## alpha-quartz silicon(IV) oxide (No. 154), Mg on the Si site neighboring Sn on the Si site (Mg_Si–Sn_Si)
r2SCAN results
remark: the host may rearrange around Mg_Si–Sn_Si(0)
metastable trap level Et − Ev (0/+1): -0.76 eV

## MgY₂Se₄ spinel, Fe on the Mg site (Fe_Mg), in the growth that favours it most
r²SCAN+rVV10 with HSE06 band edges results
E_form (EF at midgap): 0.56 eV

## SiSe₂ (silicon(IV) selenide) (No. 14), vacancy on the Si sublattice (V_Si), site 4e at 0.36 0.2 0.36, in the growth that favours it most
r²SCAN+rVV10 with HSE06 band edges results
remark: further charges may be stable
formation energy at the VBM for charge state -4: 12.62 eV

## MgMoO₄·H₂O (No. 2), Mn on the Mg site (Mn_Mg), in the growth that favours it most
r²SCAN with HSE06 band edges results
formation energy at the VBM for charge state +2: -4.30 eV
formation energy at the VBM for charge state +1: -2.56 eV
formation energy at the VBM for charge state 0: 0.05 eV
formation energy at the VBM for charge state -1: 5.93 eV

## BaGeSi₃O₉(112̄0) (No. 188), terminated by a half-occupied layer of Si₂O₆ over Si, from the bulk band edges
HSE06 results
EA: 3.36 eV

## Sn₃In₄O₁₂ (No. 1), vacancy on the O sublattice (V_O), site 1a at 0.57 0.1 0.46
DD-RSH-CAM results
remark: further charges may be stable
trap level Et − Ev (+1/+2): 3.72 eV
trap depth Ec − Et (+1/+2): 0.04 eV
trap level Et − Ev (0/+1): 3.76 eV
trap depth Ec − Et (0/+1): 0.00 eV

## AgSbO(SeO3)2 (Cmcm), (100) surface, ending in Se over O, from the bulk band edges
r²SCAN+rVV10 results
E_vac − E_VBM: 5.13 eV

## TbRbS₂(101̄4) (No. 166), terminated by S over RbTb
r²SCAN+rVV10 results
outward shift δz of outer S atoms with respect to mid-slab: -0.02 Å

## zinc-blende ZnTe, Al on the Zn site neighboring Al on the Zn site (Al_Zn–Al_Zn)
r2SCAN results
relative energy of the most stable configuration found at 6.11 Å separation (q = +2, closest pair set to zero): -0.11 eV

## Sr3Zn2In4 (C2/m), (001) surface, ending in In over Zn
r2SCAN results
direction-averaged surface stress (tensile positive): 0.4 N/m

## CuGeO₃ (copper metagermanate) (No. 14), (100) slab, terminated by a half-occupied layer of O over a half-occupied layer of Ge, a half-occupied layer of O and O
r2SCAN results
outward shift δz of outer O atoms with respect to mid-slab: -0.12 Å

## RbOH·H₂O (No. 36), vacancy on the Rb sublattice (V_Rb)
r²SCAN with HSE06 band edges results
remark: further charges may be stable
N_unpaired (q = 0): 1
N_unpaired (q = -1): 0.00

## SnLi₂TeO₆(100) (No. 34), terminated by O over 2 O
r2SCAN results
γ_surf: 1.09 J/m^2

## Ca₄SiN₄ (No. 14), N self-interstitial (Nᵢ)
HSE06 results
trap level Et − Ev (+1/+2): 0.16 eV
trap depth Ec − Et (+1/+2): 2.30 eV
trap level Et − Ev (0/+1): 1.07 eV
trap depth Ec − Et (0/+1): 1.39 eV
trap level Et − Ev (-1/0): 1.52 eV
trap depth Ec − Et (-1/0): 0.95 eV

## zinc-blende indium monophosphide (No. 216), O on the P site neighboring a vacancy on the In sublattice (O_P–V_In)
HSE06 results
remark: O_P–v_In can rearrange into a lower defect
trap level Et − Ev (-1/0): 0.36 eV
trap depth Ec − Et (-1/0): 1.00 eV
trap level Et − Ev (-2/-1): 0.69 eV
trap depth Ec − Et (-2/-1): 0.66 eV

## 2H-WSe2 (P63/mmc), Se vacancy
DD-RSH-CAM results
emission linewidth at 300 K for hole capture by the -1 charge state: 0.19 eV

## Y₀.₇₅Mg₀.₂₅B₂ (No. 191), random substitutional alloy
r2SCAN results
average nearest-neighbor distance d(Y–B): 2.68 Å
average nearest-neighbor distance d(Mg–B): 2.66 Å

## Y₂SiO₅ (yttrium monosilicate) (No. 14), H interstitial defect (Hᵢ), in the growth that favours it most
r²SCAN with HSE06 band edges results
formation energy at the VBM for charge state +1: -2.01 eV
formation energy at the VBM for charge state -1: 6.30 eV
formation energy at the VBM for charge state -2: 13.17 eV

## AlTi₂N (No. 166)
r2SCAN results
V/N: 13.2 Å^3/atom

## arsenopyrite-type RuSbS, N on the S site (N_S)
r²SCAN with HSE06 band edges results
N_unpaired (q = +1): 0.00
N_unpaired (q = 0): 1
N_unpaired (q = -1): 0.00

## SrRuO₃ (monostrontium ruthenate) (No. 12), (312̄) slab, terminated by SrRuO₃ over SrRuO₃
r2SCAN results
workfunction: 3.17 eV
experiment: SrRuO3 (Pnma): work function 5.3 eV (approximate value)

## monoclinic zirconium oxide (No. 14), Mg on the Zr site neighboring N on the O site (Mg_Zr–N_O)
HSE06 results
μ_spin(q = +3): 0 Bohr magnetons
μ_spin(q = +2): 1 Bohr magnetons
μ_spin(q = +1): 0 Bohr magnetons
μ_spin(q = 0): 1 Bohr magnetons
μ_spin(q = -3): 0 Bohr magnetons

## Li2Mg2(SO4)3 (Pbcn), Mg on Li's site
HSE06 results
trap level Et − Ev (-1/+1): 5.38 eV
trap depth Ec − Et (-1/+1): 2.38 eV

## Sc₂TeSe₂ (No. 71), Mn on the Sc site (Mn_Sc)
HSE06 results
trap level Et − Ev (-1/0): 0.04 eV
trap depth Ec − Et (-1/0): 1.30 eV

## hexagonal lanthanum(III) oxide (No. 164), F on the O site neighboring a vacancy on the La sublattice (F_O–V_La)
HSE06 results
remark: the host may rearrange around F_O–v_La(0); F_O–v_La can rearrange into a lower defect
μ_spin(q = 0): 0 Bohr magnetons

## Gd2Mo3O12 (Pba2)
r2SCAN results
formation enthalpy: -2.69 eV atom⁻¹

## MnCuTe₄(001) (No. 10), terminated by a half-occupied layer of Te over Te and Mn
r²SCAN+rVV10 results
workfunction: 4.93 eV

## AlAgTeS(111̄) (No. 9), terminated by Te over Al, from the bulk band edges
r²SCAN+rVV10 results
E_vac − E_VBM: 5.80 eV

## Ga₂Si₂O₇(100) (No. 14), terminated by O over Ga, O and Si
r2SCAN results
γ_surf: 0.81 J/m^2

## W₇Ta(001) (No. 123), terminated by a half-occupied layer of TaW over 2 W
r2SCAN results
outward shift δz of outer Ta atoms with respect to mid-slab: -0.13 Å
outward shift δz of outer W atoms with respect to mid-slab: -0.24 Å

## GaBi₃O₆(010) (No. 36), terminated by 2 O over O
r2SCAN results
direction-averaged surface stress (tensile positive): -0.1 N/m

## CaLaNi2 (R3m)
r²SCAN+rVV10 results
formation enthalpy: -0.15 eV atom⁻¹